crystal, symmetry, case, theory, remark, result
alpha-quartz SiO2, P3221, "interstitial Cu, in the lowest form on its migration path", DFT (PBEsol), not checked against measurements, "lowest principal value of the elastic dipole (positive if it expands the crystal) (charge +1, Fermi level at the valence band top) 0.4 eV; middle principal value of the elastic dipole (positive if it expands the crystal) (charge +1, Fermi level at the valence band top) 0.8 eV; highest principal value of the elastic dipole (positive if it expands the crystal) (charge +1, Fermi level at the valence band top) 2.7 eV"
the aqueous cleavage of the Ge-O bond of GeH2(SiH3)-OH (a cluster model of SiGe) by H3PO4, -, "3 further explicit waters, etchant at 1 mol/L, associative path", ωB97M-V/C-PCM//B3LYP-D4, this method missed its lab check, "Gibbs energy barrier at 25 °C (largest rise from the reactants or any minimum reached first) 50.8 kJ/mol; log10 of the Eyring rate per bond in s⁻¹ (25 °C, 1 mol/L of etchant) 3.9"
acetic acid adsorbed on bare anatase TiO2(101), -, "coverage 0.86 per nm², intact", r2SCAN+rVV10, -, adsorption energy (negative if bound) -1.37 eV
non-crystalline In–Ga–Zn oxide with [In]:[Ga]:[Zn] = 1:3:6, -, "In atom (neighbours O at 2.05, 2.13, 2.13, 2.17 and 2.19 Å; nearest metal Zn at 2.91 Å), defect-free, quenched sample 1", DFT (r2SCAN), not checked against measurements; a learned potential made the glass, initial-state In 1s binding-energy shift (relative to its element's mean in the defect-free film) -0.09 eV
amorphous In-Ga oxide (In:Ga = 2:1), -, "In atom (with a share of the trapped electrons; neighbours O at 2.07, 2.18, 2.27 and 2.62 Å; nearest metal In at 2.78 Å; 2.53 Å from the defect) at interstitial H (charge -1; as a hydroxyl; nearest metals Ga at 2.4 Å, In at 2.5 Å, Ga at 2.6 Å, In at 2.6 Å and In at 2.7 Å)", DFT (r2SCAN), "not checked against measurements; a learned potential made the glass; metals trap two of the electrons, and in HSE06 such forms are almost never as stable as charge +1; without the cell's charged background, about 0.2 eV higher per unit of positive charge; with the core hole its sign may differ", initial-state In 1s binding-energy shift (relative to its element's mean in the defect-free film) 0.20 eV; initial-state In 1s binding-energy shift (relative to the same atom without the defect) 0.36 eV
the gas-phase ion-pair formation e⁻ + ScH(vinyl)2 → Sc(vinyl)2⁺ + H⁻ + e⁻, -, -, CCSD(T)//ωB97X-D3(BJ), not checked against measurements, thermochemical threshold energy at 0 K 8.10 eV
β-silicon nitride, "P6_3/m, #176", "V(N)–O(N) complex, charge +1, spin 1/2, on the N site with 3 Si at a mean 1.73 Å and the N site with 3 Si at a mean 1.74 Å, about Cs symmetry, nucleus: Si with 2 N at 1.76 Å, with the most spin", DD-PBE0 on HSE06 geometries, this charge is never the stable one, net spin on the atom (in its Voronoi cell) 0.231 electrons
Co_4 on clean W-terminated WC(0001), -, unreacted with the surface, RPBE, the same calculation in r2SCAN+rVV10 missed its lab check, energy of the heaped or upright form less the flat-lying form 0.99 eV
*CH3C(CH)CH2 → *CH3C(CH)CH + *H over Mo(110), -, -, rev-vdW-DF2, -, C-H distance in the transition state (breaking bond) 1.54 Å; magnitude of the transition state's imaginary frequency (rigid slab) 1070 cm-1; net Bader charge on the adsorbate in the transition state -1.25 e; zero-point correction to the forward barrier -0.14 eV
amorphous In-Ga-Zn oxide (In:Ga:Zn = 2:2:1), -, "O atom (bonded to 1 In and 2 Ga; 2.62 Å from the defect) at interstitial H (charge +1; as a hydroxyl; nearest metals Ga at 2.3 Å, Ga at 2.5 Å, Ga at 2.5 Å, In at 2.6 Å and Zn at 3.0 Å)", DFT (r2SCAN), "not checked against measurements; a learned potential made the glass; without the cell's charged background, about 0.2 eV higher per unit of positive charge; with the core hole its sign may differ", initial-state O 1s binding-energy shift (relative to its element's mean in the defect-free film) -0.21 eV; initial-state O 1s binding-energy shift (relative to the same atom without the defect) 0.16 eV
HfZrO4 (HZO), "Cmmm, #65", Ge(Hf), r2SCAN with HSE06 band edges, -, highest stable charge 1 e; lowest stable charge -2 e
bare Ru(0001) slab, -, "reaction CCTBA → Co2(CO)6* + C6H10* (CCTBA = dicobalt hexacarbonyl tert-butylacetylene), 1.01 nm² cell", rev-vdW-DF2//r2SCAN+rVV10, not checked against measurements; other bonds change too, "reaction energy (from the separated reactants to the adsorbed products, with the surface annealed) -6.57 eV"
W(110) (clean surface), -, "Cl atom (bonded to 3 W of the surface) of reacted AlMe2Cl (split into C2H6Al (on W) and Cl (on W)), coverage 0.88 per nm²", r2SCAN ΔSCF on r2SCAN+rVV10 geometries, "its lab check passed, but had no case like this; other products may be lower", "core-level Cl 2p3/2 binding energy (from the Fermi level, calibrated to one measured line) 199.65 eV"
"In/Ta co-substituted Pca2₁ HfO2 (In on 6.25% of cation sites, Ta on 6.25% of cation sites)", -, "stress-free, one quasi-random Hf28In2Ta2O64 cell", DFT (PBEsol), -, mean static permittivity (at fixed strain) 22.7; static permittivity along the long axis a (at fixed strain) 20.3; static permittivity along b (at fixed strain) 25.2; static permittivity along the polar axis c (at fixed strain) 22.7
Re (rhenium), "P6_3/mmc, #194", coherent (10-12) twin boundary, DFT (r2SCAN), rough, expansion normal to the fault 0.00 Å
amorphous In-Ga oxide (In:Ga = 1:1), -, "In atom (with a share of the trapped electrons; neighbours O at 2.09, 2.19, 2.29 and 2.38 Å; nearest metal In at 2.87 Å; 1.55 Å from the defect) at an O vacancy (charge 0; the missing O was bonded to 2 In and 1 Ga; nearest metals In at 1.6 Å, In at 1.8 Å, Ga at 2.2 Å, Ga at 3.6 Å and Ga at 3.7 Å)", DFT (r2SCAN), a learned potential made the glass, gain of s electrons in the atom's sphere (relative to the same atom without the defect) 0.12
GaN (gallium nitride), -, "V(Ga)–Mn(Ga) complex, net spin 4 μB at charge +1 and 5 μB at charge 0", r2SCAN + one-dimensional multiphonon theory with HSE06 coupling, "the spin is unsure; a lower electronic state was found; such values missed their lab check badly, and real capture can be far faster", direct multiphonon capture cross-section at 300 K (hole capture at charge 0) 5.8e-15 cm²
Si (silicon), -, "N(Si)–Au(Si) complex, charge +1, spin 1/2, about C1 symmetry, nucleus: Si with 4 Si at 2.35 to 2.36 Å, 7.84 Å from the atom with the most spin", PBEsol on HSE06 geometries, -, net spin on the atom (in its Voronoi cell) 0.029 electrons
"t-HfO2 (110) slab in vacuum (P42/nmc, 2 cation layers)", -, "indexed on a 3.6 × 3.6 × 5.2 Å cell, with 2 H2O taken up on each face per 26 Å² cell", one-shot HSE06 on r2SCAN+rVV10 orbitals and geometries, the same calculation in r2SCAN+rVV10 missed its lab check; the bare film was held to its symmetry, "energy change from the bare film (per H2O taken up, negative if favorable) -2.386 eV"
Al2Ca, "Fd-3m, #227", 0.2 at.% excess Ca, PBEsol + transition-state theory with r2SCAN vibrations, the same calculation in r2SCAN missed its lab check on diffusion in compounds; a lower path may exist, Arrhenius activation energy at 300 °C of the net-transport (not tracer) diffusivity of whole formula units 1.51 eV; log10 of the net-transport (not tracer) diffusivity of whole formula units in cm²/s at 100 °C -24.9; log10 of the net-transport (not tracer) diffusivity of whole formula units in cm²/s at 300 °C -17.8; log10 of the net-transport (not tracer) diffusivity of whole formula units in cm²/s at 400 °C -15.8
the reaction SiH2F2* → SiHF2* + H* on Ni/Si-terminated NiSi(111), -, -, rev-vdW-DF2, -, Si-H distance in the transition state (breaking bond) 1.56 Å; magnitude of the transition state's imaginary frequency (rigid slab) 32 cm-1; net Bader charge on the adsorbate in the transition state -0.05 e; zero-point correction to the forward barrier -0.01 eV
wurtzite-structure AlN with 6.25% cation-site occupancy by zirconium and 2.08% charge-compensating metal-site vacancies, -, "stress-free, one quasi-random Al44Zr3N48 cell", r2SCAN+rVV10, not checked against measurements, lattice constant a 3.149 Å; lattice constant c 4.957 Å
4-layer stack of H-MoTe2 in AbA CaC AbA BaB stacking, -, "sites lettered from the bottom, anions in capitals", optB86b-vdW, not checked against measurements, valence band maximum relative to the vacuum above -4.975 eV; conduction band minimum relative to the vacuum above -4.127 eV
CH3C(O)CHC(CH2)O* ⟶ CH3C(O)CHCCH2* + O* at the Si-terminated (011) facet of PtSi (lattice constants b < a < c), -, -, optB88-vdW//rev-vdW-DF2, not checked against measurements; the surface itself rearranges, reaction energy (each species adsorbed separately) 0.03 eV
ZnSe (zinc selenide), -, Na(i), hybrid DFT (HSE06), a lower state may be missing; this method missed its lab check, highest stable charge 1 e; lowest stable charge 0.00 e
the gas-phase reaction CHCCHCCF2 → CHCCCCF2 + H, -, -, rev-vdW-DF2//PBE0-D3(BJ), -, reaction enthalpy at 298 K 320.2 kJ/mol
"InGaZnO4 (amorphous, 6.9 surface OH per nm²)", -, "Ti atom (bonded to 4 N, and to O of the surface) of intact adsorbed Ti(NMe2)4, coverage 0.86 per nm²", r2SCAN ΔSCF on r2SCAN+rVV10 geometries, "not checked against measurements; one small patch, and a learned potential made the glass; the surface is metastable, as it has a lower form; less sure for a transition metal in a compound", core-level Ti 2p3/2 binding-energy shift (relative to Ti bonded to 4 N in gaseous Ti(NMe2)4) 0.15 eV; initial-state part of the Ti 2p3/2 shift (relative to Ti bonded to 4 N in gaseous Ti(NMe2)4) 1.16 eV; final-state (screening) part of the Ti 2p3/2 shift (relative to Ti bonded to 4 N in gaseous Ti(NMe2)4) -1.01 eV
AlN (aluminum nitride), -, "Ga(Al), neutral", DFT (r2SCAN), -, distance from Ga to N (the 3 nearest N) 1.94 Å; stretching force constant between Ga and N (the 3 nearest N) 8.6 eV/Å²; distance from Ga to N (the 4th nearest N) 1.95 Å; stretching force constant between Ga and N (the 4th nearest N) 7.7 eV/Å²
a free-standing (101) film of 6 cation layers cut from tetragonal (P42/nmc) Hf0.5Zr0.5O2, -, "indexed on a 3.6 × 3.6 × 5.2 Å cell, Hf and Zr in alternate planes, bare, doped with 1 Ge for Hf per 45 Å² cell, dopants in the middle layers", PBEsol on r2SCAN+rVV10 geometries, not checked against measurements, solution energy (taking up rutile GeO2 and giving off monoclinic HfO2) 0.045 eV per Ge; magnitude of the change on doping in the vacuum-level step 0.03 eV
"alpha-AlF3 (01-12), 5-fold coordinated site", -, "reaction Al* + 3 F* + 2 HBr(g) → Al vacancy + AlFBr2(g) + 2 HF(g) at a top Al atom (originally bonded to 5 F), 1.92 nm² cell", r2SCAN+rVV10, this method missed its lab check on which materials etch, overall reaction energy per atom removed 6.13 eV
gaseous HfH4, -, name: hafnium tetrahydride, binary-encounter-Bethe (BEB) theory on Hartree-Fock orbitals with an ωB97M-V threshold, not checked against measurements; Hartree-Fock's electronic state may differ from DFT's, total electron-impact ionization cross section at 100 eV 6.37 Å²; total electron-impact ionization cross section at 200 eV 4.77 Å²; total electron-impact ionization cross section at 500 eV 2.69 Å²; total electron-impact ionization cross section at 1000 eV 1.61 Å²
non-crystalline In–Ga–Zn oxide with [In]:[Ga]:[Zn] = 2:1:1, -, "O atom (bonded to 2 In and 1 Ga; 3.40 Å from the defect) at an O vacancy (charge +2; the missing O was bonded to 2 In and 1 Zn; nearest metals In at 2.5 Å, In at 2.5 Å, Zn at 2.6 Å, Ga at 2.7 Å and Ga at 3.4 Å)", DFT (r2SCAN), such values missed their lab check; a learned potential made the glass, quadrupole coupling C_Q of ¹⁷O 5.45 MHz; field-gradient asymmetry η 0.34